Computed values

Crystal & Symmetry & Functional & Result \\
\hline
Li32ScHf15N31 & Cm & r2SCAN & computed band gap 1.40 eV \\
Ni2SbTe & #164 & r2SCAN & modulus of elasticity in shear 48 GPa; Young modulus 125 GPa \\
Hf3N4Sc & #194 & r2SCAN & magnetization M 0.00 μB/atom \\
spinel zinc gallate & #227 & r2SCAN & cell volume per atom 10.3 Å³/atom \\
As2BeGe & #122 & r²SCAN+rVV10 & cell volume per atom 19.6 Å³/atom \\
3R-copper scandium oxide & - & HSE06 with spin-orbit coupling where it matters, at 300 K & m*_DOS,e (HSE06) 1.80 m₀ \\
(100) calcium oxalate surface & #53 & r2SCAN & ionization energy 7.21 eV \\
Cs3O11Ti5 & #11 & r²SCAN, with faces that a learned potential relaxed and DFT didn't & 5 nm particle formation energy from slabs optimized with a machine learning potential rather than DFT -2.928 eV/atom \\
MgSc2HfSe6 & R3 & r2SCAN & ρ 5.28 g/cm^3; E_compound − E_competing phases 65 meV atom⁻¹; atomization energy per atom 4.81 eV/atom \\
CdZnTe2 & P-4m2 & HSEsol & computed lowest direct bandgap 1.75 eV; ρ 5.82 g/cm^3; E_compound − E_competing phases 11 meV atom⁻¹ \\
B3Ba5BrO9 & #176 & r2SCAN & magnetization M 0.00 μB/atom \\
Sb5Sc6Se & #12 & r²SCAN+rVV10 & cell volume per atom 24.3 Å³/atom \\
ordered Ge0.875Si0.125O2 & #3 & r2SCAN & modulus of elasticity in shear 27 GPa; Young modulus 56 GPa \\
GaHfRh2 & #139 & r2SCAN & compression modulus 206 GPa \\
(0001) N6Si2Ti3 surface & #166 & r2SCAN & specific surface energy 0.06 J m⁻² \\
IrMg31O72TiV15 & #143 & HSE06 & computed E_g^SOC 1.84 eV \\